Computed values

compound	case	theory	remark	lower limit of log10 of the uptake-rate ratio W(110)/SiO2 at 150 °C	lower limit of log10 of the uptake-rate ratio W(110)/SiO2 at 250 °C	lower limit of log10 of the uptake-rate ratio W(110)/SiO2 at 350 °C	upper bound for the uptake rate on W(110) relative to that on SiO2, as log10, at 150 °C	upper bound for the uptake rate on W(110) relative to that on SiO2, as log10, at 250 °C	upper bound for the uptake rate on W(110) relative to that on SiO2, as log10, at 350 °C
clean W(110) surface versus an a-SiO2 surface with 4.1 OH groups per nm²	initial uptake of HfI4 after the inhibitor butanal (100 Pa; a full layer wherever it stays), precursor pressure of 10 Pa	transition-state theory on r²SCAN+rVV10 (no better than guessing on published processes)	this method missed its lab check on sticking probabilities; first steps on ideal surfaces, not a film's selectivity; one patch of a glass that a learned potential made; the limits are for a further step that takes 1 s or no time; the reference surface relaxed to a lower form; the slab has a lower form; this approach missed its lab check on selectivity; uptake on W(110) is rough	-21.4	-19.5	-19.2	-6.1	-6.1	-6.0